Simulation summary

Compound & Symmetry & Theory & Remark & ΔH$_f$ [eV/atom] \\
\hline
TiTaWRh & F-43m, cubic & rSCAN & doubtful: it includes the strain energy of another functional's geometry & -0.39 \\
L10 TaIr & - & r2SCAN meta-GGA & - & -0.64 \\
In$_5$NP$_4$ & I-4, tetragonal & r2SCAN meta-GGA & - & -0.27 \\
Ti$_2$MoNi & Fm-3m, cubic & LAK & - & -0.24 \\
CsSiTe$_3$ & P-1, triclinic & r²SCAN+D3(BJ) & doubtful: it includes the strain energy of another functional's geometry & -0.54 \\
Ba$_5$Bi$_2$O$_2$ & P4/mmm, tetragonal & DFT (PBEsol) & - & -1.71 \\
InAl$_4$Sb$_5$ & Imm2, orthorhombic & r2SCAN meta-GGA & - & -0.26 \\
Au$_4$SnIn & Cmmm, orthorhombic & optB86b-vdW & doubtful: it includes the strain energy of another functional's geometry & -0.12 \\